Calculated properties

Formula; Space group; Functional; Result
Zn₂Cu₃Zr; P6₃/mmc, no. 194; r²SCAN; "zirconium 4d density of states at the Fermi energy per eV per zirconium atom 1.37; copper 3d density of states at the Fermi energy per eV per copper atom 0.11; zinc 3d density of states at the Fermi energy per eV per zinc atom 0.011"
AuCa₂N; R3̄m, no. 166; r²SCAN; splitting of the top two valence bands 0.00 eV